Relaxed structures from a DFT study of the etch step (*Ge)(*GeH)2GeH + HCl(g) → (*GeH)2GeHCl + *GeH (HCl breaking the Ge-Ge back bond) on Ge(110), with one H on each top Ge atom

They can include metastable forms, forms that only their symmetry keeps from distorting, and reference structures, such as a clean host or a free molecule. Many lattices were held, and may come from another functional. Learned potentials proposed many of the starting structures, and made any amorphous part.

A slab (1 Cl, 60 Ge and 25 H atoms), relaxed in r2SCAN+rVV10 with the first 24 atoms held:
86
Lattice="11.9997 0 0 0 11.3135 0 0 0 27.5" pbc="T T F"
H 2 0.518 6
H 6 0.518 6
H 10 0.518 6
H 0 3.724 6
H 4 3.724 6
H 8 3.724 6
H 2 6.175 6
H 6 6.175 6
H 10 6.175 6
H 0 9.381 6
H 4 9.381 6
H 8 9.381 6
Ge 2 1.414 7.253
Ge 6 1.414 7.253
Ge 10 1.414 7.253
Ge 0 2.828 7.253
Ge 4 2.828 7.253
Ge 8 2.828 7.253
Ge 2 7.071 7.253
Ge 6 7.071 7.253
Ge 10 7.071 7.253
Ge 0 8.485 7.253
Ge 4 8.485 7.253
Ge 8 8.485 7.253
Ge 2 0.001 9.238
Ge 6.001 0 9.233
Ge 10 0.001 9.238
Ge 0 4.245 9.236
Ge 4 4.244 9.236
Ge 8 4.244 9.235
Ge 2 5.656 9.237
Ge 6 5.656 9.238
Ge 9.999 5.657 9.239
Ge 0 9.901 9.236
Ge 4.001 9.902 9.234
Ge 8.001 9.902 9.234
Ge 2 1.412 11.235
Ge 5.999 1.414 11.226
Ge 10.001 1.413 11.235
Ge 0.001 2.831 11.233
Ge 3.999 2.832 11.233
Ge 8 2.83 11.231
Ge 2.002 7.064 11.235
Ge 6 7.063 11.238
Ge 9.999 7.064 11.237
Ge 0 8.482 11.228
Ge 4.002 8.482 11.227
Ge 7.999 8.482 11.228
Ge 0.002 4.236 13.237
Ge 4.003 4.241 13.236
Ge 7.996 4.238 13.235
Ge 2.002 5.656 13.239
Ge 6 5.664 13.248
Ge 9.998 5.652 13.24
Ge 0 9.888 13.229
Ge 4.001 9.892 13.224
Ge 8.001 9.89 13.226
Ge 2 11.304 13.226
Ge 6.002 11.302 13.213
Ge 10.001 11.305 13.225
Ge 1.999 1.406 15.212
Ge 6.001 1.422 15.177
Ge 10.003 1.408 15.211
Ge 0.002 2.798 15.212
Ge 3.994 2.796 15.208
Ge 8.007 2.797 15.209
Ge 2.001 7.088 15.216
Ge 6.001 7.095 15.229
Ge 10.001 7.08 15.217
Ge -0.001 8.469 15.214
Ge 3.998 8.478 15.21
Ge 8.007 8.473 15.211
H 5.999 0.513 16.437
H 2.006 0.5 16.468
H 9.997 0.502 16.467
H 0.002 3.696 16.475
H 4.014 3.687 16.475
H 7.986 3.69 16.475
H 2.005 6.184 16.474
H 6 6.192 16.487
H 9.998 6.178 16.476
H 3.976 9.396 16.456
H 8.032 9.391 16.456
H 11.997 9.377 16.468
H 6.019 10.53 17.751
Cl 6.036 9.808 18.817

A slab (1 Cl, 60 Ge and 25 H atoms), relaxed in r2SCAN+rVV10 with the first 24 atoms held:
86
Lattice="11.9997 0 0 0 11.3135 0 0 0 27.5" pbc="T T F"
H 2 0.518 6
H 6 0.518 6
H 10 0.518 6
H 0 3.724 6
H 4 3.724 6
H 8 3.724 6
H 2 6.175 6
H 6 6.175 6
H 10 6.175 6
H 0 9.381 6
H 4 9.381 6
H 8 9.381 6
Ge 2 1.414 7.253
Ge 6 1.414 7.253
Ge 10 1.414 7.253
Ge 0 2.828 7.253
Ge 4 2.828 7.253
Ge 8 2.828 7.253
Ge 2 7.071 7.253
Ge 6 7.071 7.253
Ge 10 7.071 7.253
Ge 0 8.485 7.253
Ge 4 8.485 7.253
Ge 8 8.485 7.253
Ge 2.001 0.003 9.241
Ge 10 0.003 9.24
Ge 0.001 4.241 9.238
Ge 3.998 4.244 9.241
Ge 8.002 4.247 9.239
Ge 1.997 5.659 9.24
Ge 6 5.655 9.237
Ge 10.004 5.66 9.24
Ge 0.001 9.904 9.235
Ge 3.995 9.897 9.237
Ge 8.006 9.896 9.237
Ge 6.001 11.3 9.219
Ge 2.003 1.411 11.242
Ge 6.002 1.402 11.197
Ge 9.999 1.411 11.241
Ge 0.001 2.828 11.238
Ge 4.006 2.821 11.234
Ge 7.996 2.823 11.23
Ge 1.99 7.069 11.239
Ge 6 7.066 11.231
Ge 10.009 7.068 11.239
Ge -0.001 8.504 11.241
Ge 3.997 8.479 11.233
Ge 8.004 8.479 11.233
Ge 6 11.266 13.145
Ge 2.024 0.003 13.245
Ge 9.976 0.004 13.244
Ge 0.001 4.224 13.248
Ge 4.013 4.24 13.228
Ge 7.986 4.239 13.227
Ge 1.999 5.647 13.234
Ge 10 5.645 13.233
Ge 6 5.668 13.235
Ge 0 9.926 13.242
Ge 4.001 9.876 13.239
Ge 7.999 9.876 13.239
H 5.999 0.915 14.347
Ge 2.034 1.411 15.24
Ge 9.965 1.41 15.239
Ge -0.001 2.776 15.223
Ge 1.99 7.082 15.208
Ge 6 7.079 15.226
Ge 10.007 7.082 15.206
Ge 3.994 8.458 15.226
Ge 8.004 8.459 15.227
Ge 11.998 8.479 15.199
Ge 3.869 3.024 15.348
Ge 8.129 3.023 15.347
H 3.341 4.112 16.326
H 8.656 4.111 16.325
Ge 5.999 2.459 16.44
H 2.038 0.505 16.494
H 9.961 0.504 16.493
H -0.001 3.685 16.478
H 6 6.143 16.464
H 1.959 6.199 16.478
H 10.038 6.199 16.476
H 3.978 9.364 16.478
H 8.021 9.365 16.479
H 11.997 9.368 16.467
Cl 5.993 0.366 17.094
H 6 3.205 17.79

A slab (1 Cl, 60 Ge and 25 H atoms), relaxed in r2SCAN+rVV10 with the first 24 atoms held:
86
Lattice="11.9997 0 0 0 11.3135 0 0 0 27.5" pbc="T T F"
H 2 0.518 6
H 6 0.518 6
H 10 0.518 6
H 0 3.724 6
H 4 3.724 6
H 8 3.724 6
H 2 6.175 6
H 6 6.175 6
H 10 6.175 6
H 0 9.381 6
H 4 9.381 6
H 8 9.381 6
Ge 2 1.414 7.253
Ge 6 1.414 7.253
Ge 10 1.414 7.253
Ge 0 2.828 7.253
Ge 4 2.828 7.253
Ge 8 2.828 7.253
Ge 2 7.071 7.253
Ge 6 7.071 7.253
Ge 10 7.071 7.253
Ge 0 8.485 7.253
Ge 4 8.485 7.253
Ge 8 8.485 7.253
Ge 2.001 -0.001 9.237
Ge 6.001 0 9.236
Ge 10 0 9.238
Ge 3.997 4.245 9.235
Ge 7.996 4.243 9.239
Ge 11.997 4.247 9.234
Ge 1.998 5.658 9.237
Ge 5.998 5.657 9.238
Ge 9.996 5.656 9.238
Ge 0 9.901 9.236
Ge 4.001 9.901 9.236
Ge 8 9.9 9.236
Ge 1.999 1.412 11.233
Ge 5.999 1.412 11.231
Ge 10.001 1.412 11.233
Ge 0 2.832 11.229
Ge 3.999 2.83 11.229
Ge 8 2.828 11.236
Ge 2 7.069 11.233
Ge 6 7.062 11.239
Ge 9.998 7.064 11.237
Ge 4.001 8.483 11.231
Ge 7.997 8.482 11.23
Ge 11.998 8.484 11.23
Ge 2.001 -0.001 13.23
Ge 5.995 0 13.225
Ge 10.006 0.002 13.23
Ge 0.001 4.239 13.232
Ge 3.998 4.237 13.233
Ge 8.003 4.223 13.25
Ge 6.006 5.644 13.236
Ge 2.001 5.657 13.23
Ge 9.998 5.652 13.238
Ge 0.002 9.893 13.231
Ge 3.999 9.893 13.231
Ge 7.999 9.906 13.22
Ge 2.005 1.425 15.211
Ge 5.997 1.413 15.207
Ge 10.012 1.42 15.215
Ge 0.007 2.814 15.212
Ge 4.006 2.808 15.21
Ge 8.002 2.789 15.233
Ge 2.003 7.08 15.212
Ge 6 7.076 15.213
Ge 10.009 7.087 15.213
Ge 0.008 8.475 15.217
Ge 4.003 8.466 15.21
Ge 8.001 8.463 15.188
H 5.97 0.495 16.445
H 2.003 0.516 16.465
H 10.04 0.497 16.457
H 0.006 3.719 16.469
H 4.012 3.712 16.467
H 7.994 3.695 16.488
H 2.004 6.173 16.468
H 6.014 6.178 16.476
H 9.993 6.187 16.473
H 0.004 9.379 16.474
H 4.008 9.37 16.468
H 7.999 9.376 16.452
H 7.987 10.708 17.793
Cl 8.003 0.168 18.821

A slab (1 Cl, 60 Ge and 25 H atoms), relaxed in r2SCAN+rVV10 with the first 24 atoms held:
86
Lattice="11.9997 0 0 0 11.3135 0 0 0 27.5" pbc="T T F"
H 2 0.518 6
H 6 0.518 6
H 10 0.518 6
H 0 3.724 6
H 4 3.724 6
H 8 3.724 6
H 2 6.175 6
H 6 6.175 6
H 10 6.175 6
H 0 9.381 6
H 4 9.381 6
H 8 9.381 6
Ge 2 1.414 7.253
Ge 6 1.414 7.253
Ge 10 1.414 7.253
Ge 0 2.828 7.253
Ge 4 2.828 7.253
Ge 8 2.828 7.253
Ge 2 7.071 7.253
Ge 6 7.071 7.253
Ge 10 7.071 7.253
Ge 0 8.485 7.253
Ge 4 8.485 7.253
Ge 8 8.485 7.253
Ge 2.001 0 9.238
Ge 6.003 -0.001 9.238
Ge 10.002 0 9.238
Ge 3.999 4.244 9.236
Ge 8 4.243 9.237
Ge 11.998 4.246 9.234
Ge 1.999 5.657 9.238
Ge 6 5.655 9.236
Ge 9.998 5.657 9.237
Ge 0.002 9.899 9.238
Ge 4.002 9.901 9.235
Ge 8.002 9.899 9.237
Ge 2.002 1.414 11.232
Ge 6.004 1.41 11.236
Ge 10.002 1.41 11.235
Ge 0.001 2.829 11.227
Ge 4.004 2.828 11.232
Ge 8.002 2.829 11.233
Ge 2.001 7.066 11.236
Ge 6.004 7.064 11.233
Ge 10.001 7.063 11.237
Ge 0 8.484 11.234
Ge 4.004 8.481 11.225
Ge 8.002 8.483 11.23
Ge 1.997 0 13.229
Ge -0.001 4.232 13.233
Ge 4.004 4.235 13.236
Ge 7.999 4.234 13.237
Ge 2.001 5.646 13.231
Ge 6.002 5.656 13.234
Ge 10 5.65 13.236
Ge 4.003 9.905 13.212
Ge 8 9.887 13.232
Ge 11.998 9.895 13.233
Ge 6.007 11.312 13.233
Ge 9.996 11.31 13.232
Ge 2.001 1.422 15.21
Ge 5.999 1.417 15.213
Ge 9.996 1.418 15.214
Ge 4.002 2.805 15.215
Ge 7.996 2.806 15.219
Ge 11.997 2.803 15.21
Ge 1.992 7.079 15.207
Ge 6.006 7.078 15.221
Ge 9.998 7.076 15.217
Ge 3.998 8.457 15.175
Ge 8.003 8.469 15.218
Ge 11.994 8.469 15.214
H 3.976 9.392 16.426
H 2.001 0.512 16.464
H 5.999 0.508 16.461
H 9.995 0.51 16.469
H -0.001 3.708 16.467
H 4.005 3.707 16.474
H 7.992 3.71 16.476
H 2.009 6.182 16.469
H 5.985 6.171 16.474
H 10 6.172 16.474
H -0.001 9.374 16.471
H 8.009 9.385 16.464
H 5.103 9.108 17.859
Cl 5.872 8.812 18.849

A slab (1 Cl, 60 Ge and 25 H atoms), relaxed in r2SCAN+rVV10 with the first 24 atoms held:
86
Lattice="11.9997 0 0 0 11.3135 0 0 0 27.5" pbc="T T F"
H 2 0.518 6
H 6 0.518 6
H 10 0.518 6
H 0 3.724 6
H 4 3.724 6
H 8 3.724 6
H 2 6.175 6
H 6 6.175 6
H 10 6.175 6
H 0 9.381 6
H 4 9.381 6
H 8 9.381 6
Ge 2 1.414 7.253
Ge 6 1.414 7.253
Ge 10 1.414 7.253
Ge 0 2.828 7.253
Ge 4 2.828 7.253
Ge 8 2.828 7.253
Ge 2 7.071 7.253
Ge 6 7.071 7.253
Ge 10 7.071 7.253
Ge 0 8.485 7.253
Ge 4 8.485 7.253
Ge 8 8.485 7.253
Ge 2.001 0.001 9.239
Ge 10 0 9.239
Ge 3.996 4.245 9.242
Ge 7.999 4.243 9.242
Ge 11.998 4.243 9.238
Ge 1.996 5.661 9.24
Ge 5.999 5.656 9.237
Ge 10.001 5.659 9.24
Ge 0.001 9.901 9.237
Ge 3.996 9.893 9.24
Ge 8.005 9.896 9.238
Ge 6 11.3 9.216
Ge 2.007 1.413 11.237
Ge 6.002 1.402 11.194
Ge 10.001 1.412 11.237
Ge 0.003 2.828 11.237
Ge 4.009 2.824 11.237
Ge 7.997 2.821 11.236
Ge 1.992 7.067 11.242
Ge 6 7.07 11.231
Ge 10.006 7.066 11.241
Ge -0.001 8.498 11.243
Ge 3.996 8.482 11.242
Ge 8.004 8.483 11.236
Ge 6.001 11.275 13.147
Ge 2.023 0.006 13.239
Ge 9.981 0.003 13.238
Ge 0.002 4.221 13.25
Ge 4.017 4.239 13.237
Ge 7.99 4.237 13.235
Ge 2.001 5.644 13.237
Ge 10.004 5.646 13.236
Ge 6.004 5.667 13.232
Ge 0.003 9.923 13.243
Ge 4.003 9.883 13.248
Ge 7.999 9.882 13.243
H 6.003 0.932 14.34
Ge 2.034 1.406 15.237
Ge 9.966 1.404 15.237
Ge 0 2.771 15.224
Ge 1.996 7.083 15.211
Ge 6.003 7.08 15.221
Ge 10.012 7.085 15.209
Ge 0.005 8.48 15.203
Ge 3.999 8.463 15.233
Ge 8.007 8.462 15.231
Ge 3.871 3.017 15.353
Ge 8.133 3.02 15.354
H 3.349 4.103 16.338
H 8.658 4.105 16.337
Ge 6.002 2.446 16.436
H 2.04 0.497 16.489
H 9.961 0.495 16.49
H 0.001 3.679 16.479
H 6 6.145 16.461
H 1.967 6.2 16.481
H 10.042 6.201 16.479
H 0.005 9.371 16.47
H 3.982 9.361 16.491
H 8.023 9.362 16.487
Cl 6.01 0.341 17.05
H 6 3.171 17.798
